Simulation summary

Formula	Space group	Case	Method	Remark	Result
Fe-Co-Ni compound FeCo2Ni	I4/mmm, tetragonal	at the lattice parameters of FePt2Ni	BLYP	-	net magnetic moment 1.80 μB per atom
SbOI	P4/nmm, tetragonal	-	mTASK	-	onset of strong absorption (10 per μm) 3.185 eV; reflectance at 589 nm 22.24 %; refractive index at 589 nm 2.785; extinction coefficient at 589 nm 0.000; refractive index at 193 nm 1.729; extinction coefficient at 193 nm 2.139
Zr8Co2N	C2/m	+2.4% uniaxial strain along [010], other dimensions held	r2SCAN meta-GGA	-	mean distance to the nearest neighbour 2.457 Å; shortest distance from Zr to its first shell of neighbours 2.264 Å; longest distance from Zr to its first shell of neighbours 2.619 Å
Sr2BiSbO6	R-3	-	DFT (PBEsol)	-	mean electron effective mass 0.48 electron masses
Y3TiAl2O9	P-3m1	-	DFT (PBEsol)	-	net magnetic moment 0.03 μB per atom
yttrium bismuth oxide (Y3BiO6)	R-3, rhombohedral	-	MACE-MPA-0 (machine-learned potential)	without LO-TO splitting	highest zone-center phonon frequency 527 cm⁻¹
lithium ytterbium rhodium antimonide (LiYbRhSb)	F-43m, cubic	-	r2SCAN+rVV10	-	volume 17.8 Å³ per atom
K2TiBr4I2	C2/m, monoclinic	-	DFT (PBEsol)	-	calculated smallest direct gap 1.236 eV
MgYPd4SnPb	C2/m, monoclinic	at a pressure of 20 GPa	DFT (PBEsol)	-	density of states within about 0.4 eV of the Fermi level 0.392 states/eV per atom
Sc-Co-Al compound ScCo2Al5	I4/mmm, tetragonal	-	PET-OMat-S (machine-learned potential)	-	formation energy -0.50 eV per atom
CsIBr6	P-1, triclinic	-	MGGAC	doubtful	hole mass (harmonic mean over directions) 1.405 m_e
K2NiF4-type Sr2CrO4	-	120° spin spiral	BLYP	doubtful: it includes the strain energy of another functional's geometry	energy relative to the parallel start 44.71 meV per Cr atom
Zr-Ni-Ga compound ZrNiGa	P63/mmc, hexagonal	-	HSE06 hybrid DFT	-	elastic constant C33 157.4 GPa; elastic constant C44 69.11 GPa; Poisson's ratio (Hill average) 0.334; longitudinal speed of sound in a polycrystal 5.285 km/s; transverse speed of sound in a polycrystal 2.640 km/s; elastic Debye temperature 350.7 K
Ni4BPb	P4/mmm, tetragonal	-	optB88-vdW	without LO-TO splitting	highest zone-center phonon frequency 485 cm⁻¹
Hf-Os-Co compound Hf5Os4Co	P4/mmm, tetragonal	biaxial ε_∥ = -1.5%, (001) plane	AM05	doubtful	density of states within about 0.2 eV of the Fermi level 0.460 states/eV per atom
titanium tantalum nickel silicide (TiTa2NiSi4)	Pmm2, orthorhombic	at a pressure of 3 GPa	DFT (PBEsol)	-	density of states within about 0.2 eV of the Fermi level 0.660 states/eV per atom